DFT results

## Ti3C2Si MAX phase, Sb_Si defect, 1 in every 8 substituted
DFT (PBEsol) results
ΔE_sub: 0.42 eV

## CaVB4 (P6/mmm), Ti substituting for V, 1 in 4
mBEEF results
ΔE_sub: -0.85 eV

## FeRuCaSi2 (I-4m2, tetragonal), Cu_Fe defect, 1 in every 5 substituted
r2SCAN meta-GGA results
ΔE_sub: -0.73 eV

## MoRu5 (Amm2), Nb substituting for Mo, 1 in 6
HSE06 hybrid DFT results
ΔE_sub: -0.35 eV

## corundum-type V2O3, In_V defect, 1 in every 16 substituted
r2SCAN+rVV10 results
remark: doubtful: it includes the strain energy of another functional's geometry
ΔE_sub: 2.56 eV

## HfYBa2O6 (Fm-3m, cubic), Mo_Hf defect, 1 in every 4 substituted
optB86b-vdW results
remark: doubtful: it includes the strain energy of another functional's geometry
ΔE_sub: 0.28 eV

## Zn2Be2STe3 (P-4m2, tetragonal), In_Be defect, 1 in every 8 substituted
HSE06 hybrid DFT results
remark: doubtful: it includes the strain energy of another functional's geometry
ΔE_sub: 1.22 eV

## AlGaInSb3 (Pm, monoclinic), Cd_Al defect (site 2 of 2), 1 in every 4 substituted
DFT-LDA results
remark: doubtful: it includes the strain energy of another functional's geometry
ΔE_sub: 0.67 eV

## Zn10Cu2Zr (P-1, triclinic), Cd_Zn defect (10-fold site), 1 in every 20 substituted
SevenNet-0 (machine-learned potential) results
ΔE_sub: 0.60 eV

## Ta4VC5 (I4/mmm), N substituting for C (next to 6 Ta), 1 in 25
HSE06 hybrid DFT results
remark: doubtful: it includes the strain energy of another functional's geometry
ΔE_sub: -0.88 eV

## W3NbSe6Te2 (P3m1, trigonal), Bi_Te defect (site 1 of 2), 1 in every 6 substituted
vdW-DF2 results
remark: doubtful: it includes the strain energy of another functional's geometry
ΔE_sub: 1.48 eV

## anti-ThCr2Si2-type BiLa2O2, Ti_La defect, 1 in every 10 substituted
DFT (PBEsol) results
ΔE_sub: 2.27 eV